{"compound": "cubic Ag8BC3", "space_group": "Pm-3m, #221", "method": "PET-OMAD-S (machine-learned potential)", "remark": "doubtful: the cell and its end members may not have kept one structure", "energy of mixing from Ag2B and Ag2C in the Fm-3m structure [meV/atom]": -8.263}